Calculated properties

Formula  Space group  Case  Method  Result
La3Ni2Ge3  #63  -  PBE  net magnetization 0.00 μB per atom
YInGa2Al2P6  #8  -0.8% biaxial strain in the (010) plane  HSE06@PBE  calculated electronic band gap 2.01 eV